[HSE06 ΔSCF on r2SCAN+rVV10 geometries] silicon (100) surface in the 2×1 reconstruction with one fluorine atom bonded to each dimer atom, Al atom (bonded to 3 C, and to F of the surface) of intact adsorbed AlEt3, adsorbed at a surface density of 0.85 × 10¹⁴ per cm² (remark: not checked against measurements; at best metastable, as a reacted form is lower): core-level Al 2p3/2 binding-energy shift (relative to Al bonded to 3 C in gaseous AlEt3) = -1.16 eV
[HSE06 ΔSCF on r2SCAN+rVV10 geometries] clean (0001) face of Al2O3 in the alpha phase, surface Al atom (bonded to 3 O, and to N of the adsorbate; 0.3 Å above the adsorbate-free surface's top heavy atom) beside intact adsorbed HNEt2, adsorbed at a surface density of 0.73 × 10¹⁴ per cm²: core-level Al 2p3/2 binding-energy shift (relative to the substrate's own line) = -0.45 eV
[r2SCAN ΔSCF on r2SCAN+rVV10 geometries] fluorinated monoclinic HfO2(-111) surface (18.3 F/nm²), Al atom (bonded to 3 Cl, and to F of the surface) of intact adsorbed AlCl3, adsorbed at a surface density of 0.76 × 10¹⁴ per cm² (remark: not checked against measurements; the surface is metastable, as it has a lower form; a bond of the surface opens): core-level Al 2p3/2 binding-energy shift (relative to Al bonded to 3 Cl in gaseous AlCl3) = -0.48 eV, initial-state part of the Al 2p3/2 shift (relative to Al bonded to 3 Cl in gaseous AlCl3) = 0.44 eV, final-state (screening) part of the Al 2p3/2 shift (relative to Al bonded to 3 Cl in gaseous AlCl3) = -0.92 eV
[r2SCAN ΔSCF on r2SCAN+rVV10 geometries] AlN(0001), with three F for every four top Al atoms, surface Al atom (bonded to F and 3 N; 1.7 Å below the adsorbate-free surface's top heavy atom) beside intact adsorbed BCl3, coverage 1.00 per nm² (remark: its lab check passed, but had no case like this; the slab has an unscreened polarization field; the slab's own field lowers the top's lines by roughly 0.55 eV against the substrate's; a bond of the surface opens): core-level Al 2p3/2 binding-energy shift (relative to the substrate's own line) = -0.33 eV, initial-state part of the Al 2p3/2 shift (relative to the substrate's own line) = -0.74 eV
[PBEsol ΔSCF on r2SCAN+rVV10 geometries] clean W(110), Al atom (in CH3Al; bonded to C, and to 4 W of the surface) of the adsorbed product of the step AlMe2* → AlMe* + Me* (earlier: AlMe3 monomer dissociates at its bond to Me), adsorbed at a surface density of 0.88 × 10¹⁴ per cm² (remark: not checked against measurements; the product may have lower forms): core-level Al 2p3/2 binding-energy shift (relative to Al bonded to 3 C in gaseous AlMe3, after adding the adsorbate-free surface's work function) = -2.43 eV
[PBEsol ΔSCF on r2SCAN+rVV10 geometries] hydroxylated anatase TiO2(001), with 4.7 terminal OH per nm², Al atom (bonded to 2 C and Cl, and to O of the surface) of intact adsorbed AlMe2Cl, coverage 0.78 per nm² (remark: not checked against measurements; the real surface's full reconstruction is left out; at best metastable, as a reacted form is lower): core-level Al 2p3/2 binding-energy shift (relative to Al bonded to 2 C and Cl in gaseous AlMe2Cl) = -2.15 eV
[HSE06 ΔSCF on r2SCAN+rVV10 geometries] amorphous Ta2O5 bearing 4.7 OH groups per square nanometer, Al atom (in AlCl2; bonded to 2 Cl, and to 3 O of the surface) of the adsorbed product of the step O-H* + AlCl3 → O-AlCl2* + HCl, adsorbed at a surface density of 0.79 × 10¹⁴ per cm² (remark: not checked against measurements; one small patch, and a learned potential made the glass; the surface is metastable, as it has a lower form; the product may have lower forms): core-level Al 2p3/2 binding-energy shift (relative to Al bonded to 3 Cl in gaseous AlCl3) = -3.44 eV